Calculated properties

Q: What does r2SCAN meta-GGA give for copper aluminum ditelluride in I-42d, #122?
A: The lattice parameter along the a axis is 6.042 Å and the c is 12.01 Å.
In the lab, it shows a = 5.976, c = 11.8 Å (chalcopyrite, 298 K).

Task: estimate the DFT (PBEsol) result for a Li-for-Pd substitution (next to 6 Co and 6 Pd) in Pd3Co3Fe2 in P3m1, #156 (8.33% Li).
Answer: lattice parameter along the a axis 2.630 Å, c 16.50 Å, average distance from the dopant site to its 12 nearest neighbors 2.620 Å and relative change in mean atomic volume -0.808 %

Q: What does r2SCAN meta-GGA give for AlGa3Pd4La2 in P-4m2, #115?
A: The lattice parameter along the a axis is 4.410 Å and the c is 10.09 Å.

Task: estimate the r2SCAN meta-GGA result for a Nb-for-Ta substitution (8-fold site) in AlRu4Ta3 in R-3m, #166 (1 in 12).
Answer: lattice parameter along the a axis 4.384 Å, c 21.77 Å, average distance from the dopant site to its 8 nearest neighbors 2.743 Å and relative change in mean atomic volume 0.053 %

Q: What does r2SCAN meta-GGA give for a Sr-for-Ba substitution in GaPdBa in P63/mmc, #194 (25% Sr)?
A: The lattice parameter along the a axis is 4.379 Å, the c is 9.614 Å, the average distance from the dopant site to its 12 nearest neighbors is 3.361 Å and the relative change in mean atomic volume is -2.542 %.

Q: What does r2SCAN meta-GGA give for InCuAg4 in P3m1, #156?
A: The lattice parameter along the a axis is 2.972 Å and the c is 13.62 Å.

Task: estimate the r2SCAN meta-GGA result for Pb2SeTe in Pmmn, #59.
Answer: lattice parameter along the a axis 4.419 Å, unit-cell edge length b 7.714 Å and c 7.651 Å

Q: What does r2SCAN meta-GGA give for V substituting for Pt in CuPtF6 in P-1 (1 in 6) (remark: doubtful: the run may have ended in a false, metastable or unconverged electronic or spin state)?
A: The lattice parameter along the a axis is 4.965 Å, the unit-cell edge length b is 4.954 Å, the c is 9.574 Å, the average distance from the dopant site to its 6 nearest neighbors is 1.796 Å and the relative change in mean atomic volume is 0.348 %.

Task: estimate the r2SCAN meta-GGA result for Mg substituting for Ag in stannite Ag2CdGeSe4 in I-42m (1 in 8).
Answer: lattice parameter along the a axis 5.939 Å, c 12.10 Å, average distance from the dopant site to its 4 nearest neighbors 2.592 Å and relative change in mean atomic volume 0.799 %

Task: estimate the r2SCAN meta-GGA result for Sn3Ge7Si6 in Cm, #8.
Answer: lattice parameter along the a axis 26.72 Å, unit-cell edge length b 4.065 Å and c 7.049 Å

Task: estimate the r2SCAN meta-GGA result for Al4InAs2Sb3 in R3m, #160.
Answer: lattice parameter along the a axis 4.278 Å and c 52.62 Å

Q: What does r²SCAN+D3(BJ) give for an As-for-Se substitution (site 4 of 4) in Ga3Se2S in P3m1, #156 (1 in 12)?
A: The lattice parameter along the a axis is 3.720 Å, the c is 23.34 Å, the average distance from the dopant site to its 3 nearest neighbors is 2.377 Å and the relative change in mean atomic volume is -0.827 %.

Task: estimate the r2SCAN meta-GGA result for a Li-for-Mg substitution in Pt3Mg in Cmmm, #65 (1 in 8).
Answer: lattice parameter along the a axis 5.604 Å, unit-cell edge length b 7.643 Å, c 2.829 Å, average distance from the dopant site to its 12 nearest neighbors 2.759 Å and relative change in mean atomic volume -0.721 %

Q: What does r2SCAN meta-GGA give for a Bi-for-Cu substitution in stannite copper cadmium tin sulfide (1 in 8)?
A: The lattice parameter along the a axis is 5.589 Å, the c is 11.31 Å, the average distance from the dopant site to its 4 nearest neighbors is 2.694 Å and the relative change in mean atomic volume is 4.034 %.

Task: estimate the r2SCAN meta-GGA result for Hf2TiAl3 in P63/mmc.
Answer: lattice parameter along the a axis 5.354 Å, c 8.662 Å, D_calc 7.502 g cm⁻³, avg. NN distance rNN 2.754 Å and minimum atomic pair distance r_min 2.607 Å

Q: What does r²SCAN+rVV10 give for a Be-for-Hg substitution in hexagonal mercury(II) oxide (8.33% Be)?
A: The lattice parameter along the a axis is 3.479 Å, the c is 8.622 Å, the average distance from the dopant site to its 2 nearest neighbors is 1.620 Å and the relative change in mean atomic volume is -3.660 %.

Q: What does r2SCAN meta-GGA give for a Zn-for-In substitution (site 2 of 3) in GaInN2 in Pm, #6 (1 in 6)?
A: The lattice parameter along the a axis is 5.784 Å, the unit-cell edge length b is 3.311 Å, the c is 8.216 Å, the average distance from the dopant site to its 4 nearest neighbors is 2.048 Å and the relative change in mean atomic volume is -2.350 %.

Task: estimate the r2SCAN meta-GGA result for Cu6LaSi2 in P4/mmm, #123.
Answer: lattice parameter along the a axis 4.148 Å and c 7.642 Å

Q: What does r2SCAN meta-GGA give for CuNi2Co7 in P3m1, #156?
A: The lattice parameter along the a axis is 2.471 Å and the c is 20.29 Å.

Q: What does HSE06 hybrid DFT give for RuMg2H6 in Fm-3m, #225?
A: The lattice parameter along the a axis is 6.587 Å, the D_calc is 3.619 g cm⁻³, the avg. NN distance rNN is 1.815 Å and the minimum atomic pair distance r_min is 1.668 Å.

Task: estimate the DFT (PBEsol) result for a vanadium-for-Ti substitution (site 2 of 2) in CrTi4Zr2N7 in I4/mmm, #139 (5% V) (remark: not the ground state; doubtful).
Answer: lattice parameter along the a axis 3.061 Å, c 29.98 Å, average distance from the dopant site to its 6 nearest neighbors 2.161 Å and relative change in mean atomic volume -0.189 %

Q: What does r2SCAN meta-GGA give for a P-for-N substitution (site 1 of 4) in AlSc7N8 in Pmmm, #47 (1 in 16)?
A: The lattice parameter along the a axis is 3.191 Å, the unit-cell edge length b is 6.348 Å, the c is 9.084 Å, the average distance from the dopant site to its 6 nearest neighbors is 2.412 Å and the relative change in mean atomic volume is 4.285 %.

Task: estimate the r2SCAN meta-GGA result for a Si-for-S substitution in famatinite Cu3SbS4 in I-42m, #121 (1 in 16).
Answer: lattice parameter along the a axis 5.370 Å, c 10.79 Å, average distance from the dopant site to its 4 nearest neighbors 2.388 Å and relative change in mean atomic volume 0.399 %

Task: estimate the r2SCAN meta-GGA result for a Si-for-Cd substitution in chalcopyrite cadmium germanium phosphide in I-42d, #122 (1 in 10).
Answer: lattice parameter along the a axis 5.759 Å, c 10.75 Å, average distance from the dopant site to its 4 nearest neighbors 2.299 Å and relative change in mean atomic volume -0.796 %